- ordered RbBa0.5Ca0.5F3 (space group #4), element: F, temperature: 800, vacancies: 0: PET-MAD, by classical dynamics universal-potential MD activation energy Q for fluorine diffusion in the ideal crystal 0.39 eV
- ClV⁺ center in 3C-SiC with 2.7% ¹³C and 7% ²⁹Si under (+2, +2, +2)% strain: VASP (PBE) and PyCCE Fermi contact interaction for carbon-13 at C1 31.7 MHz, number of nuclear memories per center 0.974, Ramsey decay time 1.05 µs, spin-echo decoherence time T2 1.02 ms